First-principles data

| crystal | space group | method | result |
|---|---|---|---|
| NaCo2B2 | I4/mmm | DFT-r2SCAN | mass density 4.26 g cm⁻³; energy relative to competing phases 241 meV atom⁻¹; atomisation energy per atom 4.57 eV/atom; D(E<sub>F</sub>) 0.38 per eV per atom |
| Ti<sub>4</sub>GaAlN<sub>2</sub> | P-6m2, No. 187 | DFT-r2SCAN | mass density 5.06 g cm⁻³; energy relative to competing phases 0 meV atom⁻¹; atomisation energy per atom 5.64 eV/atom; D(E<sub>F</sub>) 0.44 per eV per atom |
| PrMgSn | Pnma | DFT-r2SCAN | mass density 5.73 g cm⁻³; energy relative to competing phases 21 meV atom⁻¹; D(E<sub>F</sub>) 0.46 per eV per atom |
| LiNi<sub>6</sub>Ga<sub>6</sub> | P6/mmm, No. 191 | DFT-r2SCAN | mass density 7.66 g cm⁻³; energy relative to competing phases 10 meV atom⁻¹; atomisation energy per atom 3.97 eV/atom; D(E<sub>F</sub>) 0.43 per eV per atom |